Calculated properties

At the HSE06 ΔSCF on r2SCAN geometries level, a Ga atom (neighbours O at 1.83, 1.83 and 1.86 Å; H at 1.67 Å; nearest metal In at 3.03 Å; 1.67 Å from the defect) at an O vacancy holding two H (charge +2; as one H on metal and a hydroxyl; the missing O was bonded to 2 In, 1 Ga and 1 Zn; nearest metals Ga at 1.7 Å, Zn at 2.0 Å, In at 2.6 Å, In at 2.9 Å and Ga at 3.1 Å) in a-InGaZnO4 (low density, 5.53 g/cc) (remark: not checked against measurements; a learned potential made the glass; without the cell's charged background, about 0.2 eV higher per unit of positive charge) shows a ΔBE(Ga 2p) relative to the Ga mean in the defect-free film of 0.60 eV.